In2Ga2PAs3 (P3m1), +3.6% uniaxial strain along [0001]
functional: vdW-DF3-opt2
ΔE vs. the undeformed cell: 10.96 meV/atom
uniaxial tensile stress (negative in compression): 3.947 GPa

FeCo2Rh (#119), under an applied pressure of 4 GPa
functional: r²SCAN
lowest optical-branch frequency at the BZ center (negative for an imaginary mode): 176.1 cm^-1

HfAuCu4 (#216)
functional: r²SCAN
lattice parameter a: 6.889 Å
volumetric mass density: 12.79 g cm⁻³
mean NN distance: 2.573 Å
shortest bond length from Au to its first coordination sphere: 2.856 Å
longest Au–neighbour distance in the first coordination sphere: 2.983 Å

MoTaNbC3 (#99)
functional: PET-OMat-S (machine-learned potential)
remark: without LO-TO splitting
highest Γ-point phonon frequency: 615 cm^-1

Al6P2AsSb3 (#156), +3% (11-20) biaxial strain
functional: PET-OMAD-S (machine-learned potential)
cell volume per atom: 26 Å^3/atom

Ru4HfSi3 (Im-3m)
functional: r²SCAN
Hill-averaged shear modulus GH: 125.8 GPa
aggregate Young's modulus Y (VRH): 325.7 GPa
maximum phonon frequency at Γ (simulation cell): 299.6 cm^-1
RuSi–RuHf mixing energy (Pm-3m endmembers as reference): 10.56 meV/atom
VRH Poisson's ratio: 0.294
polycrystalline longitudinal sound velocity: 6.465 km/s

SrSnS3 (#12)
functional: HSE
remark: without LO-TO splitting
highest Γ-point phonon frequency: 364 cm^-1

Sr2CdO3 (#71)
functional: r²SCAN+D3(BJ)
lowest optical-branch frequency at the BZ center (negative for an imaginary mode): 77.16 cm^-1
mean high-frequency relative permittivity: 4.125
isotropically averaged refractive index n(λ → ∞): 2.031

calcium selenogallate (#66)
functional: PET-MAD-S 1.6 (machine-learned potential)
ΔEf: -1.2 eV/atom

MgCdGe2P3As (#1)
functional: vdW-DF3-opt1
remark: doubtful: it includes the strain energy of another functional's geometry
Cd2Ge2P3As–Mg2Ge2P3As mixing energy (C2 endmembers as reference): -2.087 meV/atom

Hf2BTe (R-3m)
functional: GGA-PBEsol
direction-averaged resistivity scaling figure of merit (ρ0λ): 15.41 10⁻¹⁶ Ω m²
(ρλ)_ab: 10.88 10⁻¹⁶ Ω m²
ρ0 × λ (∥ c): 92.74 10⁻¹⁶ Ω m²
VRH Poisson's ratio: 0.228
polycrystalline longitudinal sound velocity: 4.664 km/s
transverse acoustic velocity vT in polycrystalline form: 2.767 km/s

CuF3 (P6322)
functional: WC
remark: without LO-TO splitting
highest Γ-point phonon frequency: 513 cm^-1

Zr6Zn2AlIn3 (#107)
functional: r²SCAN
remark: without LO-TO splitting
highest Γ-point phonon frequency: 267 cm^-1

Ga4AlSb5 (#119)
functional: GGA-PBEsol
Hill-averaged shear modulus GH: 30.91 GPa
aggregate Young's modulus Y (VRH): 77.42 GPa
elastic stiffness c11: 98.74 GPa
elastic stiffness c12: 19.86 GPa
elastic stiffness c13: 37.76 GPa

NiAlGe (#216), under an applied pressure of 16 GPa
functional: DFT-LDA
computed VBM–CBM gap: 0.0 eV

MgZn2SSe2 (#8)
functional: r²SCAN
cell volume per atom: 23 Å^3/atom